First-principles data

orthorhombic MgRuPtGa (space group Pmmm) by r2SCAN => shortest Mg–Pt bond length 2.63 Å, shortest Ru–Ga bond length 2.63 Å
tetragonal Ti$_2$PdZn$_5$ (space group I4/mmm) by r2SCAN => G 58.2 GPa, modulus of elasticity 151 GPa, transverse contraction ratio 0.29, ρ 7.52 g/cc, K 122 GPa, A^U 1.2
triclinic C$_{10}$H$_{15}$LiO$_2$S (space group P$\bar{1}$) by r2SCAN+rVV10 => shortest H–C bond length 1.08 Å, NN C–C separation 1.37 Å, shortest C–O bond length 1.42 Å, shortest C–S bond length 1.72 Å, shortest Li–O bond length 1.93 Å
hexagonal GdMgAu (space group P$\bar{6}$2m) by r2SCAN => formation energy per atom -0.7 eV atom⁻¹